{"formula": "a single Cu adatom on W(110) with Ag in a quarter of its top layer", "xc": "r²SCAN+rVV10", "remark": "the added element's arrangement is assumed", "d_min(adatom–W) at the saddle point of the lowest-energy hopping path [Å]": 2.40, "z_TS − z_top(clean) for the lowest-barrier hop [Å]": 1.66, "Bader charge at the transition state of the lowest-barrier hop [e]": -0.06, "magnitude of the adatom's Hirshfeld spin moment at the transition state of the lowest-barrier hop [μ_B]": 0.00}